{"formula": "methylated amorphous SiO₂ with 2.8 Si-CH₃/nm² and 1.4 OH/nm² (model of SiOCH)", "case": "reaction O-H* + Si2Cl6 → O-SiCl3* + SiHCl3, cell footprint 1.45 nm²", "xc": "ωB97M-V//r²SCAN+rVV10", "remark": "r2SCAN+rVV10 missed its lab check on barriers; one patch of a glass that a learned potential made; the slab may have a lower form", "activation barrier from the adsorbed state [eV]": 1.59, "ETS relative to the separated reactants [eV]": 1.00}